Simulation summary

| crystal | space group | case | theory | calculated energy band gap [eV] | measured |
|---|---|---|---|---|---|
| (010) SnZnGe2O6 surface | C2/c, monoclinic | 10.2 Å film | HSE06 hybrid DFT | 3.11 | - |
| ordered WSe0.5Te1.5 | Pm, monoclinic | nanosheet, 4 layers | HSE06+D3(BJ) | 0.00 | - |
| BiSb7 | R3m, rhombohedral | - | HSEsol | 0.00 | - |
| CoSeBr | C2/m | - | DFT-LDA | 0.28 | - |
| Cu2TeBr6 | R-3, rhombohedral | nanosheet, 2 layers | HSE06+D3 | 2.53 | - |
| (100) ordered Sn0.25Ge0.75 surface | C2, monoclinic | 4.2 Å film, hydrogen-capped | HISS | 2.65 | - |
| (010) GeSi2 surface | P2_1/m, monoclinic | 7.8 Å film, hydrogen-capped | HSE06 hybrid DFT | 1.83 | - |
| NaP | P212121 | (001) surface, 15.1 Å film | DFT (PBEsol) | 1.08 | - |
| TaB2 | I41/amd | (100) surface, 4.8 Å film | HSE06 hybrid DFT | 0.00 | bulk TaB2 (P6/mmm): band gap 0 eV (metallic, no gap) |
| Au2AlGaS4 | I222 | - | DD-RSH-CAM | 2.55 | - |
| MnCoSe2 | P-4m2, tetragonal | nanosheet, 1 layer | PBEsol+DMFT | 0.00 | - |
| Pb2SnS2Te | P-3m1 | - | HSE06 hybrid DFT | 0.58 | - |
| NaMg2InSe4 | I-42m | (100) surface, 9.4 Å film | HISS | 2.50 | - |
| Ni3Fe | P4/nmm, tetragonal | - | HSE06 hybrid DFT | 0.00 | - |
| (11-20) ordered In0.5Al1.5NAs surface | P3m1, trigonal | 7.3 Å film | HSE06 hybrid DFT | 1.26 | - |
| BaSbAs | P3m1 | (11-20) surface, 9.6 Å film | DFT-LDA | 0.00 | - |
| CoAuIn | P3m1 | (11-20) surface, 8.9 Å film | vdW-DF-cx | 0.00 | - |
| RhIr2Te6 | C2/m | (100) surface, 10.0 Å film | HSE06 hybrid DFT | 0.00 | - |
| HfTiCu | P4/nmm | (110) surface, 4.3 Å film | HSE06 hybrid DFT | 0.00 | - |
| (110) ScV2 surface | I4/mmm, tetragonal | 9.0 Å film | MS1 | 0.00 | - |
| (110) ZrSnS4 surface | Imma, orthorhombic | 7.7 Å film | DFT-LDA | 0.81 | - |
| ordered CsNaSe0.5Te0.5 | P4mm, tetragonal | - | rev-vdW-DF2 | 1.98 | - |
| YAuSi | P-62m, hexagonal | - | HSE06 hybrid DFT | 0.00 | - |
| CaAl2Te4 | - | thin film exposing the (100) face, about 12 Å thick (on the ordered crystal's own axes), with Se for the outermost Te | MS-B86bl | 2.29 | - |
| rock-salt mercury telluride | Fm-3m, cubic | - | SCAN | 0.00 | HgTe (phase not stated): band gap 0.0 eV (zero-gap material) |
| (100) Ag2CuInSe4 surface | I-42m, tetragonal | 7.1 Å film | r2SCAN meta-GGA | 0.00 | - |
| Co2Fe2PdPtNi2 | P2/m | - | HSE06 hybrid DFT | 0.00 | - |
| YGaSe2 | R-3m | (11-20) surface, 10.1 Å film | HSE06 hybrid DFT | 1.11 | - |
| Y5Ru4Ga | P4/mmm | (110) surface, 9.6 Å film | HSE06 hybrid DFT | 0.00 | - |
| SrN | C2/m | (001) surface, 6.6 Å film | r2SCAN+D3(BJ) | 0.00 | - |
| V2Se3SH2 | Pm, monoclinic | - | optB88-vdW | 0.86 | - |
| (110) MgTaRh2 surface | P4/mmm, tetragonal | 6.4 Å film | HSEsol+SOC | 0.00 | - |